First-principles data

Within PBEsol on HSE06 geometries, nitrogen substituting for oxygen next to nitrogen substituting for oxygen (NO–NO) in wurtzite ZnO (charge -1, spin 1/2, about Cs symmetry, nucleus: Zn with 1 N at 1.93 Å and 3 O at 2.00 to 2.01 Å, 1.93 Å from the atom with the most spin, mean of 2 alike) is found to have a ⁶⁷Zn quadrupolar coupling constant C$_Q$ of -19.0 MHz and a N↑ − N↓ in the atom's Voronoi cell of 0.010 electrons.